DFT results

DFT-r2SCAN run on hexagonal GaN (space group P6₃mc), decohesion at a (10-10) layer of scandium atoms substituting for gallium, hexagonal wurtzite, scandium sheet concentration 1.51 atoms per nm² or 1 for every 4 primitive 2D cells, uncharged cell, split between atomic planes spaced 1.84 Å, each surface exposing both Ga and N finished: unrelaxed cleavage energy at full separation = 4.654 J/m2